Simulation summary

* metathesis reaction VOCl$_{3}$ + SiH$_{2}$I$_{2}$ → VOCl$_{2}$I + SiH$_{2}$ClI in the gas phase: ωB97X-D3(BJ) V–Cl bond distance (reacting bond, first reactant) 2.12 Å, Mayer bond order of the first reactant's reacting vanadium–chlorine bond 1.12, q$_{Hirshfeld}$(V) in the first reactant 0.45 e, d(Si–I) of the reacting bond in the second reactant 2.41 Å, Mayer bond order in reactant 2 of the Si–I bond involved in the reaction 1.18, Si Hirshfeld charge (reactant 2) 0.24 e